r2SCAN gives In2SnO5(001) in No. 63 (d_slab = 15.7 Å) an E_vac − E_CBM of 5.04 eV.
MS2 predicts that Ga3NPAs(100) in No. 44 (d_slab = 7.4 Å) has an E_vac − E_CBM of 4.73 eV.
N12 predicts that Sr2ZnPBi(010) in No. 11 (d_slab = 4.5 Å) has an E_vac − E_CBM of 2.60 eV.
r2SCAN gives BaSbO2Cl(100) in No. 63 (d_slab = 11.6 Å) an E_vac − E_CBM of 2.70 eV.
rMGGAC gives a sheet of CrS2 in R3m (2 layers) an E_vac − E_CBM of 5.32 eV.
HSE06 gives Mg2AgAlSe4(100) in No. 121 (d_slab = 5.9 Å) an E_vac − E_CBM of 4.15 eV.
r2SCAN gives the (001) surface of MgZrN2 in Pnma (11.1 Å film) an E_vac − E_CBM of 1.76 eV.
rev-vdW-DF2 gives a (100) film of Li5CuO4 (about 10 Å thick (on the ordered crystal's own axes), with Na for the outermost Li) an E_vac − E_CBM of 1.37 eV.
r2SCAN predicts that MgBiO3(11-20) in No. 148 (d_slab = 8.4 Å) has an E_vac − E_CBM of 4.92 eV.
HSE06 gives a neutral Sn-on-Ti antisite in a sheet of SnTiO3 (30-atom cell) an E_vac − E_CBM of 2.79 eV.
HSE12s predicts that Ca2RhF8(001) in No. 12 (d_slab = 12.7 Å) (remark: doubtful: this k-mesh is coarse for a metal) has an E_vac − E_CBM of 5.92 eV.
HISS predicts that Cd4HgS4Se(100) in No. 44 (d_slab = 8.3 Å) has an E_vac − E_CBM of 4.12 eV.